Computed values

crystal; symmetry; functional; result
RhCsF4; P-1; r2SCAN; "stiffness matrix element C44 12.6 GPa; stiffness matrix element C55 9.6 GPa; stiffness matrix element C66 7.3 GPa; stiffness matrix element C14 2.9 GPa; stiffness matrix element C15 1.6 GPa; stiffness matrix element C16 -1.2 GPa"
W2VB2; P4/mbm; r2SCAN; "stiffness matrix element C11 642 GPa; stiffness matrix element C12 159 GPa; stiffness matrix element C13 197 GPa; stiffness matrix element C33 614 GPa; stiffness matrix element C44 250 GPa; stiffness matrix element C66 198 GPa"
BaC2O4·H2O; C2/m; r2SCAN; "stiffness matrix element C11 76.1 GPa; stiffness matrix element C12 25.1 GPa; stiffness matrix element C13 31.6 GPa; stiffness matrix element C22 129 GPa; stiffness matrix element C23 23.5 GPa; stiffness matrix element C33 65.9 GPa"
In2NbTi; P4/mmm; r2SCAN; "stiffness matrix element C11 138 GPa; stiffness matrix element C12 88.2 GPa; stiffness matrix element C13 88.3 GPa; stiffness matrix element C33 175 GPa; stiffness matrix element C44 86.9 GPa; stiffness matrix element C66 92.4 GPa"
ZnNiGaO4; C2/c; r2SCAN+U; "stiffness matrix element C44 101 GPa; stiffness matrix element C55 99.4 GPa; stiffness matrix element C66 115 GPa; stiffness matrix element C15 -5.4 GPa; stiffness matrix element C25 4.9 GPa; stiffness matrix element C35 -4.4 GPa"
Y2Ca; I4/mmm; r2SCAN; "stiffness matrix element C11 58.1 GPa; stiffness matrix element C12 7.3 GPa; stiffness matrix element C13 25.8 GPa; stiffness matrix element C33 33.1 GPa; stiffness matrix element C44 22.8 GPa; stiffness matrix element C66 13.6 GPa"
C10H11BrO; P2_1; r2SCAN+rVV10; "stiffness matrix element C44 9.9 GPa; stiffness matrix element C55 7.7 GPa; stiffness matrix element C66 5.2 GPa; stiffness matrix element C15 3.3 GPa; stiffness matrix element C25 -1.8 GPa; stiffness matrix element C35 0.6 GPa"
Cr2Ac3LiO9; C2; r2SCAN+U; stiffness matrix element C46 7.8 GPa